First-principles data

When an O atom (bonded to 2 Ga and 1 Zn; 2.80 Å from the defect) at an O vacancy holding one H (charge -1; as H on metal; the missing O was bonded to 1 In and 2 Ga; nearest metals Ga at 1.8 Å, Ga at 2.0 Å, Ga at 2.8 Å, In at 3.0 Å and Zn at 3.3 Å) in amorphous 1:3:2 indium-gallium-zinc oxide is calculated with r2SCAN meta-GGA (remark: not checked against measurements; a learned potential made the glass; metals trap two of the electrons, and in HSE06 such forms are almost never as stable as charge +1; includes a lasting rearrangement of the glass; without the cell's charged background, about 0.2 eV higher per unit of positive charge; with the core hole its sign may differ), the O 1s XPS binding energy shift (initial-state approximation) referenced to the mean of all O sites in the defect-free film is 0.31 eV and the O 1s binding energy shift in the initial-state approximation, relative to the same atom without the defect is -0.01 eV.